r²SCAN+rVV10, for the best-conducting or the mean polarisation run on NbPb7S2 in P-6m2, wavelength: 633, thickness: 10 finished: lowest plasmon energy for the most conductive or the average polarisation = 9.91 eV
r²SCAN, for the best-conducting or the mean polarisation run on LuPtGe in Pnma, wavelength: 633, thickness: 10 finished: lowest plasmon energy for the most conductive or the average polarisation = 16.61 eV